DFT results

Q: What does HSE06 hybrid DFT give for an O vacancy in the interfacial region of orthorhombic HfO2(100) on amorphous SiO2 (at a depth of 0.7 Å in orthorhombic HfO2, measured from interface 1) (remark: one site in one model; shallow levels aren't counted; a lower state of another sort isn't counted)?
A: The q_stable at E_F = E_VBM of orthorhombic HfO2 is 2 e and the preferred charge state with E_F at the bottom of the conduction band of orthorhombic HfO2 is 0.00 e.